| crystal | system | method | remark | result |
|---|---|---|---|---|
| low-k organosilicate glass (SiCOH) with a 2:3 CH3:Si ratio (Si27C18O45H54 supercell) | reaction Si-O + H2 → Si-H + H-O of one molecule with one Si-O bond, at one 1.63 Å bond picked for a low product, with the attacked Si bonded to 3 O and 1 C, and the leaving O to 2 Si at an angle of 140° to the bond, with the molecule beside it, before it reacts | r²SCAN+rVV10 | the glass is a bond-switching model | Bader charge of the attacked Si 3.15 e; Bader charge of the leaving O -1.65 e; Bader charge of the molecule's attacking H -0.03 e; Bader charge of the transferred H 0.03 e |
| hydrogenated amorphous silicon carbide (SiC:H) with 42% H (modelled as Si40C44H60) | reaction Si-CH3 + H2O → Si-OH + CH4 of one molecule with one Si-CH3 bond, at one 1.85 Å bond picked for a low transition state, with the attacked Si bonded to 4 C, and the leaving C to 3 H and 1 Si at angles of 105°, 111° and 116° to the bond, with the molecule beside it, before it reacts | r²SCAN+rVV10 | the glass is a bond-switching model | Bader charge of the attacked Si 2.78 e; Bader charge of the leaving C -0.78 e; Bader charge of the molecule's O -1.26 e; Bader charge of the transferred H 0.60 e |
| hydrogenated amorphous silicon carbonitride (SiCN:H) with 39% H (modelled as Si36N22C28H54) | reaction Si-CH3 + NH3 → Si-NH2 + CH4 of one molecule with one Si-CH3 bond, at one 1.87 Å bond picked as typical, with the attacked Si bonded to 2 N and 2 C, and the leaving C to 3 H and 1 Si at angles of 107°, 111° and 115° to the bond, before the molecule comes | r²SCAN+rVV10 | the glass is a bond-switching model | Bader charge of the attacked Si 2.91 e; Bader charge of the leaving C -0.72 e |
| phosphosilicate glass with one P to eight Si (modelled as Si32P4O74) | reaction Si-O + NH3 → Si-NH2 + H-O of one molecule with one Si-O bond, at one 1.6 Å bond picked as typical, with the attacked Si bonded to 4 O, and the leaving O to 2 Si at an angle of 161° to the bond, in the product | r²SCAN+rVV10 | the glass is a bond-switching model; other bonds change too; the attacked bond doesn't fully break | Bader charge of the attacked Si 3.25 e; Bader charge of the leaving O -1.49 e; Bader charge of the molecule's N -1.62 e; Bader charge of the transferred H 0.66 e |
| organosilicate glass (SiCOH) with one methyl group to three Si (modelled as Si30C10O55H30) | reaction Si-CH3 + NH3 → Si-NH2 + CH4 of one molecule with one Si-CH3 bond, at one 1.83 Å bond picked as typical, with the attacked Si bonded to 3 O and 1 C, and the leaving C to 3 H and 1 Si at angles of 109°, 111° and 112° to the bond, in the product | r²SCAN+rVV10 | the glass is a bond-switching model | Bader charge of the attacked Si 3.23 e; Bader charge of the molecule's N -1.62 e |
| glassy Si4O5N2 | reaction Si-O + H2O → Si-OH + H-O of one molecule with one Si-O bond, TS structure, for one Si–O bond (1.65 Å, Si–O–Si angle 91°) chosen for a low-lying TS, with 2 O and 2 N around the attacked Si and 2 Si around the leaving O | r²SCAN+rVV10 | a learned potential made the glass; the highest of 2 saddles | Bader charge of the attacked Si 3.18 e; Bader charge of the leaving O -1.55 e; Bader charge of the molecule's O -1.42 e; Bader charge of the transferred H 0.63 e |
| fluorosilicate glass (SiOF) with 7% F (modelled as Si36F8O68) | reaction Si-O + H2 → Si-H + H-O of one molecule with one Si-O bond, at one 1.62 Å bond picked for a low transition state, with the attacked Si bonded to 1 F and 3 O, and the leaving O to 2 Si at an angle of 135° to the bond, in the product | r²SCAN+rVV10 | the glass is a bond-switching model | Bader charge of the attacked Si 3.12 e; Bader charge of the leaving O -1.46 e; Bader charge of the molecule's attacking H -0.63 e; Bader charge of the transferred H 0.66 e |
| a-SiOC (9 at.% C, H-free, Si42C10O64 supercell) | reaction Si-C + NH3 → Si-NH2 + H-C of one molecule with one Si-C bond, at one 1.96 Å bond picked for a low product, with the attacked Si bonded to 3 O and 1 C, and the leaving C to 4 Si at angles of 105°, 106° and 127° to the bond, at the transition state | r²SCAN+rVV10 | the glass is a bond-switching model; the highest of 3 saddles; a higher saddle may lie on the way | Bader charge of the attacked Si 3.22 e; Bader charge of the leaving C -2.57 e; Bader charge of the molecule's N -1.56 e; Bader charge of the transferred H 0.46 e |